DFT-r2SCAN run on hexagonal WMoN₂ [P6̄m2], at 20 gigapascals finished: relative volume variation = -4.651 %
DFT-HSE06 run on tetragonal PdFeTi₂Sb₂ [I4̄2d], at 2.5 gigapascals finished: relative volume variation = -1.563 %
DFT-r2SCAN run on rhombohedral Ba₄O₃ [R3̄m], at 1 gigapascals finished: relative volume variation = -2.204 %
DFT-r2SCAN run on tetragonal ZnBa₃As₂O [P4/mmm], at 0.5 gigapascals finished: relative volume variation = -1.464 %
DFT-r2SCAN run on rhombohedral Zn₂Cd₃Se₃Te₂ [R3m], at 1 gigapascals finished: relative volume variation = -1.460 %
r2SCAN+rVV10 run on trigonal PtSnTiSe₆ [P312], at 8 gigapascals finished: relative volume variation = -14.86 %
DFT-r2SCAN run on rhombohedral Pb₃Si₁₃ [R3m], at 6 gigapascals finished: relative volume variation = -6.854 %
r2SCAN+D3(BJ) run on trigonal HfWS₂Te₂ [P3̄m1], at 3 gigapascals finished: relative volume variation = -5.455 %
DFT-r2SCAN run on hexagonal Mg₃PN₃ [P6₃/mmc], at 4.5 gigapascals finished: relative volume variation = -3.846 %
DFT-r2SCAN run on trigonal CrMo₂W₂N₅ [P3m1], at 10 gigapascals finished: relative volume variation = -2.510 %
DFT-PBEsol run on tetragonal Pt₂YGe₂ [P4/nmm], at 9 gigapascals finished: relative volume variation = -6.028 %
r2SCAN+D3(BJ) run on triclinic C₅H₇N₁₁O₆ [P1̄], at 1 gigapascals (remark: doubtful: two programs disagree under rVV10) finished: relative volume variation = -5.337 %